Calculated properties

r2SCAN ΔSCF on r2SCAN+rVV10 geometries predicts that a surface Cu atom (bonded to 8 Cu, and to O of the adsorbate; 0.1 Å above the adsorbate-free surface's top heavy atom; one of 4 alike) beside intact adsorbed O2 on bare Cu(100) (coverage 0.99 per nm²) has a core-level Cu 2p3/2 binding energy (from the Fermi level, calibrated to one measured line) of 932.30 eV, a core-level Cu 2p3/2 binding-energy shift (relative to the substrate's own line) of -0.50 eV, an initial-state part of the Cu 2p3/2 shift (relative to the substrate's own line) of -0.46 eV and a final-state (screening) part of the Cu 2p3/2 shift (relative to the substrate's own line) of -0.04 eV.
HSE06 ΔSCF on r2SCAN+rVV10 geometries gives a surface Cu atom (bonded to O; 3.0 Å below the adsorbate-free surface's top heavy atom; one of 3 alike) beside reacted GaEt3 (split into C4H10Ga (on O) and C2H5CuO (with CuO from the slab, with no bond to the surface)) on clean (111)-oriented Cu₂O surface (coverage = 0.81/nm2) (remark: its lab check passed, but had no case like this; another termination may be more stable; the surface is metastable, as it has a lower form; includes a rearrangement of the slab; its calibration, in a metal, may not carry over; other products may be lower; less sure for a transition metal in a compound) a core-level Cu 2p3/2 binding energy (from the vacuum level of the adsorbate-free surface, calibrated to one measured line) of 937.43 eV.